Computed values

Within WC, ordered Cd0.25Zn0.25Hg0.5Se0.25Te0.75 in Cm, #8 (remark: doubtful: it includes the strain energy of another functional's geometry) is found to have a ΔH_mix relative to CdHg3SeTe3 (R3m) and CdZn3SeTe3 (R3m) of 3.621 meV atom⁻¹.